Simulation summary

## cesium platinum arsenide Cs₅PtAs₂ (space group #194)
r2SCAN+rVV10 results
electrons per atom (filled shells, As 4p): 4.4
band centre from the Fermi level (filled shells, As 4p): -1.60 eV